Relaxed structures from a DFT study of these cases:
- an N vacancy with added H near the interface of Al2O3 on GaN(0001)
- an N vacancy near the interface of Al2O3 on GaN(0001)

They can include metastable forms and reference structures, such as a clean host or a free molecule. Learned potentials proposed many of the starting structures, and made any amorphous part.

A periodic cell (Al52Ga75H5N74O79, charge -1, net moment 1 μB), relaxed in r2SCAN:
285
Lattice="11.4785 0 0 -0.4415 11.47 0 -0.3313 -0.3754 23.6772" pbc="T T T"
N 7.854 5.498 0.029
N 0.788 10.095 0.023
N 8.732 2.46 0.101
N 2.521 4.008 0.075
N 10.947 4.787 0.115
N 6.957 8.557 0.141
N 6.533 0.178 0.224
N 0.33 1.695 0.174
N 4.746 6.267 0.154
N 1.68 7.065 0.234
N 3.906 9.37 0.183
N 10.038 7.837 0.276
N 9.147 10.894 0.271
Ga 5.154 1.489 0.676
Ga 2.152 2.197 0.697
Ga 7.348 3.741 0.676
Ga 4.308 4.473 0.746
Ga 2.542 10.632 0.734
Ga 8.292 0.737 0.846
Ga 10.466 3.011 0.763
Ga 1.218 5.246 0.791
Ga 9.567 6.007 0.792
Ga 6.549 6.754 0.769
Ga 3.479 7.576 0.805
Ga 0.336 8.362 0.816
Ga 5.667 9.834 0.825
Ga 10.958 11.346 0.784
Ga 8.677 9.088 0.874
N 5.176 1.454 2.66
N 2.1 2.209 2.659
N 10.485 2.978 2.707
N 7.381 3.737 2.671
N 4.298 4.499 2.701
N 1.213 5.268 2.724
N 9.591 6.019 2.732
N 6.518 6.796 2.723
N 3.429 7.571 2.734
N 0.339 8.341 2.743
N 2.536 10.635 2.688
N 10.937 11.389 2.719
N 8.273 0.702 2.769
N 8.704 9.102 2.789
N 5.641 9.865 2.755
Ga 3.421 0.948 3.34
Ga 5.626 3.227 3.341
Ga 6.495 0.194 3.372
Ga 0.341 1.71 3.351
Ga 8.711 2.493 3.373
Ga 2.539 3.984 3.351
Ga 10.923 4.757 3.371
Ga 7.823 5.508 3.366
Ga 4.75 6.281 3.357
Ga 1.662 7.052 3.367
Ga 10.036 7.809 3.363
Ga 6.942 8.575 3.409
Ga 3.86 9.365 3.361
Ga 0.786 10.13 3.371
Ga 9.164 10.892 3.39
N 6.498 0.191 5.317
N 3.411 0.956 5.293
N 0.33 1.711 5.301
N 8.714 2.478 5.326
N 5.621 3.24 5.299
N 2.528 3.993 5.299
N 10.91 4.756 5.311
N 7.818 5.527 5.314
N 4.737 6.299 5.302
N 1.643 7.052 5.296
N 10.022 7.809 5.294
N 6.942 8.594 5.347
N 3.855 9.368 5.301
N 0.774 10.137 5.296
N 9.162 10.888 5.331
Ga 4.29 4.519 5.943
Ga 3.402 7.58 5.941
Ga 0.311 8.342 5.905
Ga 11.372 -0.071 5.966
Ga 8.269 0.686 5.971
Ga 5.17 1.462 5.957
Ga 2.087 2.219 5.973
Ga 10.487 2.975 5.975
Ga 7.383 3.749 5.966
Ga 1.198 5.27 5.953
Ga 9.587 6.033 5.959
Ga 6.497 6.805 5.972
Ga 8.726 9.094 5.971
Ga 5.614 9.877 5.974
Ga 2.536 10.641 5.953
N 0.276 8.373 7.796
N -0.104 -0.073 7.907
N 8.268 0.671 7.922
N 5.161 1.473 7.902
N 2.077 2.222 7.934
N 10.485 2.957 7.928
N 7.382 3.752 7.916
N 4.28 4.542 7.89
N 1.172 5.254 7.885
N 9.576 6.025 7.904
N 6.493 6.826 7.918
N 3.381 7.595 7.866
N 8.738 9.094 7.914
N 5.615 9.894 7.919
N 2.536 10.649 7.889
Ga 8.71 2.458 8.544
Ga 5.596 3.261 8.526
Ga 2.519 4.024 8.546
Ga 4.695 6.351 8.533
Ga 6.964 8.627 8.537
Ga 0.777 10.096 8.531
Ga 6.484 0.217 8.581
Ga 3.405 0.945 8.571
Ga 0.321 1.674 8.609
Ga 10.886 4.756 8.574
Ga 7.812 5.549 8.57
Ga 1.579 7.083 8.568
Ga 10.071 7.798 8.56
Ga 3.837 9.359 8.556
Ga 9.182 10.877 8.57
N 6.469 0.292 10.543
N 3.384 0.965 10.527
N 8.698 2.444 10.481
N 5.582 3.297 10.462
N 2.53 4.047 10.518
N 10.803 4.686 10.547
N 7.772 5.56 10.537
N 4.659 6.419 10.466
N 10.186 7.725 10.513
N 7.032 8.675 10.473
N 3.906 9.438 10.489
N 0.849 9.997 10.463
N 9.225 10.868 10.52
N 0.319 1.603 10.6
Ga 0.845 7.912 10.775
Ga 7.368 3.737 11.049
Ga 2.077 2.238 11.141
Ga 10.444 2.886 11.13
Ga 4.317 4.628 11.079
Ga 1.114 5.306 11.054
Ga 6.452 6.902 11.092
Ga 8.88 9.063 11.084
Ga 5.669 9.941 11.078
Ga 8.285 0.657 11.181
Ga 5.094 1.566 11.199
Ga 9.543 6.033 11.247
Ga 2.535 10.625 11.167
Ga 3.332 7.73 11.279
Ga -0.469 11.176 11.251
H 8.348 0.599 12.716
O 7.298 3.345 12.878
O 1.058 4.835 12.899
O 4.812 4.826 12.915
O 6.646 7.378 12.865
O 9.15 8.946 12.938
O 5.405 9.993 12.909
O 4.643 2.061 13.005
O 1.835 2.276 13.005
O 4 7.542 13.002
O 10.375 2.903 13.087
O 9.089 6.122 13.146
O -0.183 10.651 13.076
O 2.597 10.824 13.081
H 1.111 8.25 13.25
Al 8.206 7.664 13.677
O 0.338 7.806 13.652
Al 0.539 3.338 13.772
Al 5.62 3.374 13.759
Al 5.388 8.381 13.847
Al 8.717 2.88 13.884
Al 4.191 10.828 13.944
Al 0.879 6.142 14.044
Al 4.091 6.072 13.972
Al 10.571 9.258 14.12
Al 1.158 11.224 14.277
Al 3.02 2.374 14.363
O 8.63 1.321 14.773
O 2.484 6.121 14.802
O -0.333 5.198 14.922
Al 9.343 5.71 14.93
O 7.002 8.608 14.886
O 5.514 0.483 14.983
O 4.157 3.658 15.001
O 4.309 9.404 15.01
O 0.369 0.878 15.054
O 5.13 6.824 15.146
O 9.603 7.617 15.141
O 3.04 0.763 15.214
O 6.642 2.974 15.241
O 8.956 3.993 15.187
O 9.453 10.261 15.244
O 1.461 3.116 15.32
O 0.749 9.793 15.309
Al 10.136 0.525 15.361
Al 7.001 1.168 15.59
O 7.552 5.924 15.706
Al 7.974 9.635 15.97
Al 6.534 7.309 16.173
Al 7.466 4.202 16.312
Al 4.476 0.838 16.488
Al 2.437 6.478 16.539
Al 0.685 1.978 16.584
O 7.235 11.08 16.56
Al 4.352 3.969 16.732
Al -0.171 5.054 16.689
Al 4.083 9.146 16.688
O 2.584 8.216 16.846
O 10.371 1.406 16.852
Al 1.004 9.161 16.909
O 9.727 5.823 17.019
O 0.776 6.445 16.965
Al 9.625 7.604 17.035
O 7.982 8.283 17.132
O 6.133 1.425 17.204
O 3.825 2.373 17.282
O 5.932 4.508 17.396
O 5.345 8.061 17.387
O 10.798 8.881 17.444
O 0.005 3.521 17.506
O 3.254 5.215 17.457
O 3.967 10.754 17.463
O 8.523 3.796 17.788
Al 9.596 2.441 18.014
Al 7.144 0.367 18.076
O 1.527 1.367 18.084
O 1.579 9.863 18.503
O 8.505 1.179 18.742
Al 9.061 5.345 18.713
Al 3.311 2.32 18.964
O 9.708 7.242 19.042
Al 5.076 7.675 19.091
Al 10.269 9.279 19.129
Al 1.531 -0.016 19.209
Al 5.894 4.633 19.216
O 5.905 10.796 19.253
O -0.627 11.004 19.312
Al 0.316 3.457 19.389
O 2.135 3.663 19.354
O 10.721 4.955 19.444
Al 2.935 5.31 19.383
O 3.752 8.814 19.434
O 8.682 10.12 19.354
Al 4.087 10.658 19.359
O 10.577 2.18 19.508
O 4.656 6.011 19.454
O 1.69 6.641 19.489
O 3.398 0.612 19.608
Al 9.864 0.487 19.671
O 4.804 3.269 19.68
O 7.539 5.206 19.713
Al 1.952 8.445 19.666
Al -0.179 6.664 19.821
O 6.51 8.09 19.947
Al 7.113 9.686 19.861
O 0.13 8.503 20.092
O 1.578 -0.269 21.138
O 6.728 2.082 21.335
O 0.534 3.617 21.312
O 3.045 5.126 21.305
O 3.981 10.629 21.325
O 9.317 0.629 21.403
O 5.808 4.767 21.527
O 2.046 8.662 21.48
O 3.404 2.286 21.559
Al 5.236 2.936 21.562
O 8.962 3.854 21.573
O 10.786 6.312 21.556
O 7.234 9.764 21.632
Al 3.165 0.462 21.677
Al 7.602 5.13 21.658
O 8.02 6.918 21.725
O 4.829 7.646 21.737
O 10.018 9.264 21.725
Al 0.475 9.598 21.759
Al 8.343 2.13 21.892
Al 2.233 3.638 21.869
Al 10.607 4.515 21.916
Al 6.632 8.071 21.888
Al 4.479 5.896 21.97
Al 3.671 9.011 22.012
Al 9.628 7.525 22.128
Al 8.758 10.479 22.134
H -0.021 1.302 22.83
H 6.234 -0.225 22.88
H 1.347 6.714 22.891
N 3.089 0.516 23.645
N 5.256 2.868 23.643

A periodic cell (Al52Ga75H5N74O79, charge -1, net moment 1 μB), relaxed in r2SCAN:
285
Lattice="11.4785 0 0 -0.4415 11.47 0 -0.3313 -0.3754 23.6772" pbc="T T T"
N 7.852 5.489 0.028
N 0.79 10.083 0.035
N 8.732 2.449 0.108
N 2.523 4.002 0.056
N 10.944 4.778 0.113
N 6.956 8.549 0.147
N 6.532 0.166 0.226
N 0.328 1.68 0.179
N 4.744 6.258 0.163
N 1.677 7.056 0.242
N 3.899 9.358 0.178
N 10.033 7.829 0.297
N 9.146 10.887 0.285
Ga 5.15 1.478 0.667
Ga 2.151 2.192 0.687
Ga 7.347 3.732 0.675
Ga 4.306 4.459 0.74
Ga 2.539 10.621 0.741
Ga 10.468 3.002 0.764
Ga 1.218 5.234 0.787
Ga 9.566 5.997 0.799
Ga 6.551 6.744 0.771
Ga 3.474 7.566 0.811
Ga 0.335 8.351 0.83
Ga 5.661 9.821 0.824
Ga 10.961 11.331 0.799
Ga 8.29 0.726 0.854
Ga 8.675 9.081 0.89
N 5.175 1.437 2.655
N 2.101 2.192 2.654
N 10.489 2.96 2.709
N 7.384 3.724 2.669
N 4.301 4.482 2.695
N 1.216 5.251 2.725
N 9.595 6.009 2.743
N 6.523 6.781 2.725
N 3.43 7.555 2.741
N 2.531 10.615 2.699
N 10.945 11.364 2.735
N 8.278 0.684 2.777
N 0.343 8.322 2.757
N 8.713 9.083 2.807
N 5.642 9.847 2.757
Ga 3.42 0.93 3.337
Ga 5.628 3.211 3.335
Ga 2.543 3.965 3.345
Ga 6.496 0.178 3.368
Ga 0.344 1.689 3.355
Ga 8.714 2.479 3.371
Ga 10.924 4.74 3.373
Ga 7.827 5.493 3.37
Ga 4.754 6.263 3.353
Ga 1.663 7.034 3.38
Ga 10.05 7.794 3.394
Ga 6.948 8.558 3.413
Ga 3.86 9.35 3.367
Ga 0.787 10.1 3.403
Ga 9.171 10.874 3.403
N 6.505 0.174 5.313
N 3.41 0.927 5.291
N 0.334 1.678 5.307
N 8.719 2.462 5.321
N 5.628 3.221 5.293
N 2.538 3.964 5.29
N 10.908 4.733 5.312
N 7.826 5.51 5.319
N 4.748 6.277 5.296
N 1.653 7.024 5.311
N 10.054 7.793 5.336
N 3.857 9.35 5.307
N 0.773 10.085 5.339
N 9.174 10.864 5.344
N 6.958 8.572 5.351
Ga 5.169 1.444 5.944
Ga 4.297 4.499 5.937
Ga 1.203 5.235 5.942
Ga 3.415 7.553 5.94
Ga 8.281 0.669 5.958
Ga 2.09 2.194 5.97
Ga 10.492 2.948 5.972
Ga 7.389 3.731 5.966
Ga 9.592 6.015 5.975
Ga 6.504 6.785 5.975
Ga 0.344 8.29 6.002
Ga 8.741 9.072 5.992
Ga 5.624 9.856 5.957
Ga 2.532 10.617 5.968
Ga 10.942 11.366 5.996
N -0.083 -0.124 7.945
N 8.29 0.656 7.902
N 5.156 1.456 7.887
N 2.078 2.187 7.927
N 10.488 2.917 7.923
N 7.387 3.736 7.918
N 4.288 4.524 7.885
N 1.166 5.187 7.856
N 9.574 6.014 7.92
N 6.504 6.808 7.924
N 3.414 7.574 7.859
N 0.351 8.27 7.938
N 8.762 9.068 7.94
N 5.633 9.876 7.897
N 2.519 10.623 7.907
Ga 6.504 0.207 8.521
Ga 8.714 2.44 8.545
Ga 5.6 3.242 8.517
Ga 2.524 3.985 8.533
Ga 4.713 6.328 8.534
Ga 6.973 8.609 8.533
Ga 3.85 9.353 8.518
Ga 3.401 0.923 8.572
Ga 0.33 1.646 8.62
Ga 10.873 4.722 8.553
Ga 7.814 5.532 8.584
Ga 10.088 7.768 8.628
Ga 0.785 10.036 8.613
Ga 9.187 10.86 8.585
Ga 1.658 6.949 8.675
N 6.497 0.294 10.452
N 3.373 0.965 10.528
N 8.697 2.446 10.48
N 5.577 3.284 10.459
N 2.522 4.043 10.493
N 10.761 4.692 10.515
N 4.652 6.413 10.492
N 6.988 8.678 10.477
N 3.882 9.454 10.45
N 9.206 10.875 10.534
N 0.322 1.614 10.619
N 7.74 5.564 10.557
N 10.124 7.748 10.582
N 0.803 9.985 10.566
Ga 1.093 5.42 10.862
Ga 3.16 7.702 10.999
Ga 5.634 9.98 10.999
Ga 5.133 1.516 11.122
Ga 10.446 2.908 11.125
Ga 7.361 3.729 11.058
Ga 4.297 4.607 11.054
Ga 6.427 6.915 11.103
Ga 8.81 9.085 11.114
Ga 8.272 0.667 11.176
Ga 2.081 2.266 11.161
Ga 2.519 10.63 11.177
Ga 9.515 6.024 11.261
Ga -0.506 11.224 11.288
Ga 0.588 8.088 11.357
H 8.302 0.609 12.712
O 1.013 5 12.746
O 5.381 10.253 12.828
O 7.308 3.313 12.881
O 4.833 4.759 12.912
O 6.53 7.443 12.908
O 4.865 1.732 12.985
O 1.867 2.45 13.021
O 9.012 8.966 12.969
O 10.396 2.965 13.084
O 4.051 7.667 13.144
O -0.277 10.697 13.117
O 2.541 10.833 13.073
O 9.005 6.105 13.156
O 0.131 7.832 13.295
H 3.252 8.097 13.492
Al 5.624 3.223 13.744
Al 0.521 3.575 13.731
Al 8.147 7.63 13.708
Al 5.469 8.75 13.76
Al 8.744 2.893 13.885
Al 0.838 6.335 13.873
Al 4.152 11.244 13.878
Al 4.169 6.01 13.983
Al 10.547 9.183 14.085
Al 1.128 11.066 14.301
Al 2.825 2.39 14.523
O 2.477 6.183 14.601
O 8.694 1.334 14.784
O -0.251 5.233 14.844
Al 9.388 5.724 14.929
O 6.901 8.608 14.936
O 4.334 9.569 14.929
O 4.135 3.549 14.962
O 5.63 0.514 15.098
O 9.555 7.619 15.13
O 3.171 0.738 15.153
O 0.49 0.75 15.225
O 8.959 4.029 15.174
O 0.718 9.568 15.238
O 6.66 2.986 15.252
O 1.37 3.14 15.319
O 9.439 10.25 15.264
Al 10.203 0.508 15.383
O 4.885 6.502 15.496
Al 7.101 1.208 15.66
O 7.534 5.964 15.707
Al 7.961 9.635 15.999
Al 6.43 7.271 16.204
Al 7.465 4.236 16.296
Al 2.703 6.553 16.339
Al 4.577 0.9 16.532
Al 0.667 2.039 16.64
Al 0.01 5.206 16.631
Al 4.147 9.287 16.621
O 7.28 11.098 16.62
Al 4.369 4.009 16.687
O 0.915 6.721 16.697
O 10.368 1.558 16.806
O 2.748 8.263 16.754
Al 0.991 8.811 16.82
O 9.846 5.838 16.973
Al 9.565 7.596 17.043
O 7.944 8.278 17.146
O 6.217 1.497 17.279
O 3.848 2.405 17.272
O 5.939 4.513 17.396
O 3.175 5.191 17.387
O 5.362 8.178 17.383
O 10.757 8.839 17.424
O 0.171 3.685 17.512
O 4.025 10.824 17.498
O 8.535 3.847 17.768
Al 9.539 2.461 18.035
Al 7.162 0.369 18.132
O 1.562 1.403 18.095
O 1.54 9.766 18.424
Al 9.081 5.359 18.713
O 8.53 1.184 18.779
Al 3.305 2.318 18.956
O 9.665 7.185 19.028
Al 1.577 -0.064 19.126
Al 5.058 7.705 19.066
Al 10.312 9.339 19.073
Al 5.887 4.635 19.214
O -0.601 11.049 19.238
Al 2.911 5.336 19.332
O 5.936 10.785 19.295
Al 0.338 3.502 19.376
O 2.163 3.673 19.39
O 4.632 6.024 19.373
O 1.627 6.642 19.42
O 8.719 10.123 19.372
Al 4.119 10.659 19.392
O 10.6 2.219 19.461
O 10.702 4.956 19.497
O 3.739 8.827 19.464
O 3.399 0.591 19.594
Al 1.927 8.445 19.649
Al 9.909 0.517 19.689
O 4.817 3.256 19.679
O 7.539 5.194 19.711
Al -0.228 6.677 19.853
O 6.498 8.077 19.944
Al 7.151 9.653 19.858
O 0.088 8.509 20.089
O 1.58 -0.31 21.107
O 6.734 2.072 21.335
O 0.535 3.621 21.309
O 3.035 5.161 21.285
O 3.977 10.626 21.339
O 9.352 0.637 21.414
O 3.402 2.276 21.548
Al 5.237 2.925 21.548
O 5.795 4.774 21.511
O 2.026 8.626 21.472
O 8.958 3.846 21.576
Al 7.597 5.127 21.648
O 10.781 6.326 21.584
O 7.257 9.746 21.63
Al 3.147 0.451 21.672
O 8.018 6.915 21.729
O 4.826 7.636 21.739
Al 2.24 3.648 21.836
O 10.028 9.266 21.765
Al 0.469 9.583 21.77
Al 8.345 2.128 21.903
Al 10.604 4.515 21.906
Al 6.627 8.063 21.892
Al 4.469 5.894 21.985
Al 3.655 8.995 22
Al 8.767 10.48 22.146
Al 9.617 7.532 22.154
H -0.029 1.283 22.835
H 6.236 -0.239 22.883
H 1.343 6.711 22.899
N 3.081 0.504 23.642
N 5.257 2.858 23.635

A periodic cell (Al52Ga75H5N74O79, charge -1, net moment 1 μB), relaxed in r2SCAN:
285
Lattice="11.4785 0 0 -0.4415 11.47 0 -0.3313 -0.3754 23.6772" pbc="T T T"
N 7.861 5.488 0.031
N 0.793 10.079 0.032
N 8.739 2.444 0.103
N 2.528 3.995 0.078
N 10.954 4.775 0.107
N 6.962 8.545 0.147
N 6.538 0.159 0.228
N 0.336 1.674 0.178
N 4.75 6.255 0.158
N 1.685 7.053 0.242
N 3.906 9.356 0.184
N 10.045 7.825 0.286
N 9.152 10.878 0.281
Ga 5.16 1.471 0.672
Ga 2.158 2.18 0.695
Ga 7.357 3.727 0.671
Ga 4.316 4.46 0.747
Ga 2.545 10.615 0.745
Ga 10.475 2.997 0.756
Ga 1.222 5.233 0.793
Ga 9.578 5.994 0.794
Ga 6.555 6.74 0.772
Ga 3.483 7.562 0.813
Ga 0.343 8.347 0.83
Ga 5.668 9.816 0.831
Ga 10.964 11.325 0.797
Ga 8.298 0.72 0.852
Ga 8.683 9.072 0.886
N 5.187 1.426 2.658
N 2.113 2.181 2.657
N 10.501 2.955 2.703
N 7.399 3.716 2.665
N 4.315 4.478 2.702
N 1.227 5.249 2.729
N 9.611 6.006 2.738
N 6.53 6.776 2.73
N 3.438 7.547 2.746
N 2.542 10.604 2.706
N 10.953 11.359 2.735
N 8.284 0.676 2.775
N 0.355 8.319 2.76
N 8.722 9.077 2.804
N 5.645 9.838 2.764
Ga 3.433 0.918 3.343
Ga 5.645 3.199 3.328
Ga 2.553 3.957 3.34
Ga 6.505 0.166 3.376
Ga 0.353 1.685 3.352
Ga 8.727 2.469 3.368
Ga 10.936 4.734 3.371
Ga 7.844 5.486 3.358
Ga 4.762 6.261 3.363
Ga 1.674 7.031 3.388
Ga 10.061 7.791 3.392
Ga 6.957 8.557 3.414
Ga 3.867 9.335 3.384
Ga 0.797 10.097 3.408
Ga 9.177 10.869 3.401
N 6.512 0.15 5.323
N 3.427 0.911 5.297
N 0.346 1.679 5.302
N 8.738 2.448 5.319
N 5.653 3.2 5.282
N 2.552 3.951 5.282
N 10.928 4.729 5.31
N 7.856 5.5 5.304
N 4.758 6.273 5.314
N 1.662 7.019 5.324
N 10.066 7.795 5.335
N 3.86 9.321 5.332
N 0.786 10.088 5.346
N 9.18 10.863 5.343
N 6.968 8.575 5.353
Ga 4.318 4.471 5.91
Ga 1.223 5.224 5.942
Ga 6.539 6.777 5.946
Ga 8.283 0.661 5.968
Ga 5.187 1.427 5.951
Ga 2.105 2.18 5.964
Ga 10.508 2.948 5.975
Ga 7.412 3.723 5.952
Ga 9.619 6.013 5.971
Ga 3.412 7.534 5.988
Ga 0.353 8.295 6.005
Ga 8.752 9.073 5.992
Ga 5.621 9.838 5.987
Ga 2.549 10.604 5.988
Ga 10.946 11.373 5.987
N 4.327 4.474 7.844
N -0.089 -0.096 7.93
N 8.277 0.65 7.916
N 5.179 1.43 7.892
N 2.1 2.168 7.917
N 10.508 2.934 7.928
N 7.424 3.732 7.897
N 1.211 5.169 7.856
N 9.627 6.025 7.916
N 6.563 6.795 7.88
N 3.397 7.509 7.942
N 0.369 8.292 7.946
N 8.771 9.076 7.941
N 5.602 9.836 7.936
N 2.543 10.603 7.93
Ga 4.788 6.263 8.442
Ga 8.737 2.436 8.543
Ga 5.648 3.213 8.502
Ga 2.575 3.955 8.517
Ga 6.981 8.594 8.53
Ga 6.496 0.166 8.562
Ga 3.424 0.913 8.582
Ga 0.348 1.665 8.62
Ga 10.926 4.736 8.57
Ga 7.871 5.521 8.563
Ga 10.103 7.788 8.624
Ga 3.818 9.291 8.607
Ga 0.781 10.081 8.599
Ga 9.189 10.873 8.582
Ga 1.624 6.923 8.695
N 5.673 3.233 10.426
N 4.971 6.19 10.357
N 6.469 0.207 10.503
N 3.403 0.975 10.536
N 8.753 2.455 10.478
N 2.631 3.984 10.473
N 10.938 4.785 10.526
N 7.886 5.535 10.526
N 6.996 8.659 10.463
N 0.759 10.172 10.53
N 9.197 10.91 10.531
N 0.342 1.691 10.616
N 10.125 7.804 10.59
N 3.767 9.338 10.551
H 4.234 6.816 10.675
Ga 1.382 5.465 10.866
Ga 10.494 2.998 11.114
Ga 7.423 3.73 11.052
Ga 4.389 4.5 11.073
Ga 6.605 6.863 11.11
Ga 8.783 9.131 11.116
Ga 5.581 9.869 11.062
Ga 8.258 0.674 11.173
Ga 5.165 1.511 11.16
Ga 2.115 2.271 11.19
Ga 2.502 10.689 11.19
Ga -0.099 -0.119 11.286
Ga 9.62 6.036 11.275
Ga 0.405 8.381 11.361
Ga 2.777 7.891 11.608
H 8.28 0.648 12.709
O 1.038 5.122 12.738
O 4.841 1.932 12.935
O 7.333 3.393 12.884
O 4.794 4.776 12.909
O 6.659 7.376 12.873
O 4.048 7.536 12.918
O 5.402 10.01 12.891
O 1.847 2.535 13.043
O 9.063 9.027 12.956
O 10.396 3.033 13.063
O 9.073 6.137 13.141
O -0.235 10.752 13.089
O 2.58 10.882 13.107
O 0.1 7.906 13.342
Al 5.617 3.314 13.735
Al 0.502 3.675 13.736
Al 8.209 7.685 13.694
Al 5.38 8.399 13.828
Al 8.747 2.912 13.87
Al 4.065 6.076 13.912
Al 0.819 6.413 13.911
Al 4.209 10.886 13.912
Al 10.57 9.276 14.083
Al 1.145 11.211 14.311
Al 2.802 2.472 14.553
O 2.435 6.22 14.715
O 8.64 1.344 14.755
O -0.29 5.243 14.806
Al 9.34 5.728 14.919
O 6.972 8.62 14.894
O 5.503 0.482 15.021
O 4.112 3.628 14.997
O 4.282 9.426 14.971
O 0.388 0.856 15.135
O 5.096 6.82 15.113
O 9.563 7.614 15.143
O 6.63 2.984 15.241
O 8.978 4.007 15.194
O 2.989 0.827 15.256
O 0.731 9.736 15.275
O 9.45 10.261 15.256
Al 10.131 0.525 15.366
O 1.319 3.222 15.362
Al 7.003 1.182 15.59
O 7.538 5.927 15.706
Al 7.966 9.638 15.975
Al 6.506 7.306 16.154
Al 7.463 4.21 16.303
Al 4.468 0.861 16.495
Al 2.439 6.498 16.471
Al 0.613 1.988 16.621
Al -0.131 5.034 16.6
O 7.24 11.098 16.559
Al 4.357 3.983 16.723
Al 4.072 9.166 16.654
O 2.581 8.228 16.831
O 10.321 1.418 16.862
O 0.779 6.45 16.9
Al 0.989 9.14 16.893
O 9.763 5.807 16.978
Al 9.608 7.591 17.03
O 7.967 8.283 17.135
O 6.131 1.443 17.213
O 3.812 2.396 17.289
O 5.928 4.519 17.392
O 3.246 5.236 17.41
O 5.325 8.069 17.363
O 10.785 8.87 17.436
O -0.039 3.54 17.523
O 3.957 10.762 17.455
O 8.503 3.808 17.786
Al 9.566 2.453 18.036
Al 7.134 0.373 18.078
O 1.497 1.395 18.106
O 1.56 9.864 18.488
Al 9.07 5.345 18.698
O 8.485 1.184 18.768
Al 3.309 2.333 18.976
O 9.697 7.212 19.016
Al 5.063 7.678 19.069
Al 10.268 9.292 19.111
Al 1.524 -0.011 19.204
Al 5.894 4.636 19.213
O 5.897 10.788 19.246
O 2.132 3.683 19.336
O -0.635 11.012 19.302
Al 0.309 3.456 19.389
Al 2.921 5.327 19.359
O 4.644 6.011 19.433
O 3.739 8.812 19.429
O 8.679 10.115 19.356
Al 4.079 10.654 19.35
O 10.561 2.183 19.518
O 10.702 4.943 19.486
O 1.669 6.645 19.468
O 3.388 0.611 19.598
Al 9.855 0.488 19.678
O 4.81 3.266 19.683
O 7.54 5.204 19.711
Al 1.936 8.447 19.654
Al -0.195 6.66 19.82
O 6.494 8.086 19.941
Al 7.107 9.679 19.857
O 0.111 8.502 20.083
O 1.571 -0.277 21.137
O 6.729 2.073 21.339
O 0.542 3.606 21.312
O 3.039 5.13 21.299
O 3.971 10.621 21.319
O 9.318 0.618 21.412
O 5.806 4.766 21.526
O 2.035 8.653 21.473
O 3.399 2.281 21.55
Al 5.239 2.931 21.559
O 8.959 3.846 21.578
O 10.791 6.319 21.564
O 7.233 9.754 21.63
Al 3.159 0.454 21.676
Al 7.604 5.125 21.651
O 8.021 6.916 21.726
O 4.825 7.639 21.741
O 10.02 9.258 21.739
Al 0.47 9.59 21.764
Al 8.345 2.122 21.894
Al 2.236 3.639 21.871
Al 10.608 4.512 21.897
Al 6.629 8.063 21.888
Al 4.475 5.891 21.973
Al 3.662 9.002 22.009
Al 9.629 7.521 22.141
Al 8.756 10.469 22.142
H -0.015 1.274 22.834
H 6.244 -0.247 22.885
H 1.349 6.707 22.899
N 3.093 0.499 23.646
N 5.261 2.853 23.642
